| Crystal | Space group | Case | Functional | Result | expt. |
|---|---|---|---|---|---|
| Y₆ScS₈ | Fm3̄m | - | r2SCAN meta-GGA | density 4.19 g/cm³; energy above competing phases -2 meV/atom; cohesive energy 5.81 eV/atom; states at Fermi level 0.36 per eV per atom | - |
| ZrNbO₃N | P2₁ | - | HSE06 hybrid DFT | electronic permittivity 6.07; lowest optical vibration at Γ 137 cm⁻¹; highest vibration at Γ, with the longitudinal shift 822 cm⁻¹ | - |
| Dy₃ZrNi₄B₁₆ | I4̄m2 | - | r2SCAN meta-GGA | volume 9.8 Å³ per atom | - |
| ordered Hf₃Sn₁.₅Si₀.₅O₁₀ | P2/c | - | HSE06 hybrid DFT | calculated band gap 5.64 eV | - |
| SnGe2N4 | R-3m | - | r2SCAN meta-GGA | magnetic moment 0.00 μB per atom | - |
| sulvanite-type copper tantalum telluride | - | - | r2SCAN meta-GGA | density 6.91 g/cm³; energy above competing phases -91 meV/atom; cohesive energy 3.92 eV/atom | - |
| CsSiAsTe | P6₃mc | - | HSE06 hybrid DFT | calculated band gap 2.36 eV | - |
| Cr₂Mn₃As₃ | I4/mmm | - | r2SCAN meta-GGA | volume 16.9 Å³ per atom | - |
| RbGeSbO₅ | Pna2₁ | temperature: 300 | Boltzmann equation in PET-MAD, on a structure that the potential relaxed and DFT didn't | mean lattice thermal conductivity at 300 K by the Boltzmann equation in a learned potential 1.66 W/(m K); mean lattice thermal conductivity with one isotope of each element at 300 K by the Boltzmann equation in a learned potential 1.67 W/(m K); mean width of the phonons, as a share of their frequency, at 300 K by the Boltzmann equation in a learned potential 1.80 %; share of the lattice thermal conductivity that is tunnelling between modes at 300 K by the Boltzmann equation in a learned potential 29.00 %; share of the heat-carrying phonons' scattering that is by four-phonon collisions at 300 K by the Boltzmann equation in a learned potential 8.0 %; free path beyond which half of the heat is carried at 300 K by the Boltzmann equation in a learned potential 25.0 nm | - |
| Mg₂Cr₃VO₈ | R3̄m | - | r2SCAN+U | magnetic moment 0.07 μB per atom | - |
| EuGe2-type barium disilicide | - | - | optB86b-vdW | calculated band gap 0.00 eV | BaSi2 (orthorhombic): band gap = 1.3 eV (polycrystal, resistivity vs temperature) |
| ZnGa2GeAs4 | I-42m | temperature: 300 | r2SCAN meta-GGA | lattice thermal conductivity in its best direction at 300 K by the Boltzmann equation in r2SCAN 25.28 W/(m K); mean lattice thermal conductivity with one isotope of each element at 300 K by the Boltzmann equation in r2SCAN 25.79 W/(m K); share of the heat-carrying phonons' scattering that is by four-phonon collisions at 300 K by the Boltzmann equation in r2SCAN 9.0 %; free path beyond which half of the heat is carried at 300 K by the Boltzmann equation in r2SCAN 219.2 nm; lattice thermal conductivity along a at 300 K by the Boltzmann equation in r2SCAN 25.01 W/(m K); lattice thermal conductivity along b at 300 K by the Boltzmann equation in r2SCAN 25.01 W/(m K) | - |
| TaAlSi | Fdd2 | - | r2SCAN, from the Fermi surface | mean plasma frequency 4.41 eV | - |
| ordered NiTe₀.₅S₁.₅ | R3̄m | - | r2SCAN+rVV10, at 300 K with vibrations | volume at 300 K with vibrations by r2SCAN 18.50 Å³ per atom | - |
| corundum-type lutetium sulfide | - | - | r2SCAN meta-GGA | magnetic moment 0.00 μB per atom | - |
| KSr₃Ta₄O₁₂ | Im3̄ | - | r2SCAN meta-GGA | shear modulus 103 GPa; Young's modulus 261 GPa | - |
| Ca₄CdO₅ | I4/m | - | r2SCAN meta-GGA | density 4.31 g/cm³; energy above competing phases 0 meV/atom; cohesive energy 5.20 eV/atom | - |
| Rb₄Hf₂(O₂)F₁₀ | Pnnm | - | r2SCAN+rVV10 | shear modulus 22 GPa; Young's modulus 57 GPa | - |
| IrPtP₄ | Pbca | - | r2SCAN meta-GGA | magnetic moment 0.00 μB per atom | - |
| Lu₂Pt₂BiSb | I4̄2d | - | HSE06 with spin-orbit coupling | band gap by HSE06 with spin-orbit coupling 0.00 eV; inversion energy by HSE06 (negative if inverted) -0.49 eV; topological band gap by HSE06 0.00 eV | - |
| Th3P4-type La₃S₄ | - | - | r2SCAN+rVV10 | density 5.46 g/cm³; energy above competing phases 14 meV/atom; cohesive energy 6.06 eV/atom; states at Fermi level 0.91 per eV per atom | density = 5.44 g/cm³ (x-ray), cohesive energy = 971.2 kcal/mol, or 6.016 eV per atom |
| La2O2Se | I4/mmm | gap: HSE06, wavelength: 193, period: 100, width: 30, height: 150 | r2SCAN with the gap of HSE06, with independent particles | film's refractive index n at 193 nm 2.38; film's extinction coefficient k at 193 nm 1.19 | - |
| MgAg2Sn | Fm-3m | - | r2SCAN meta-GGA | calculated band gap 0.00 eV | - |
| AlSi₇C₈(100) | F4̄3m | - | r2SCAN meta-GGA | surface energy 2.81 J/m² | - |
| KNiO₂ | Pmmn | - | r2SCAN+U | density 3.85 g/cm³; energy above competing phases 108 meV/atom | - |
| Fe₁₃Ga₃(100) | Amm2 | - | r2SCAN meta-GGA | surface energy 1.93 J/m² | - |
| YCu₂O₄ | I4₁/a | - | r2SCAN+U | formation energy -1.93 eV per atom | - |
| NdBi₂(021) | Cmcm | - | r2SCAN+rVV10 | work function 4.09 eV | - |
| Zn9Ga4Te11 | Pmm2 | (134) surface | r2SCAN+rVV10 | surface energy 0.50 J/m² | - |
| Cu₂ZnGe₅P₈ | P4̄ | - | r2SCAN+rVV10 | bulk modulus 92 GPa | - |
| mitrofanovite Pt₃Te₄ | - | spin-orbit: if heavy | Ziman's formula (on r2SCAN's electron-phonon coupling, with PBEsol's spin-orbit correction) | rise of the phonon-limited resistivity with temperature at 300 K in r2SCAN, with any correction for spin-orbit coupling 0.348 % per K | - |
| nickel disilicide | Fm3̄m | - | r2SCAN meta-GGA | density 4.89 g/cm³; energy above competing phases -30 meV/atom; cohesive energy 5.01 eV/atom; states at Fermi level 0.27 per eV per atom | density = 4.83 g/cm³ |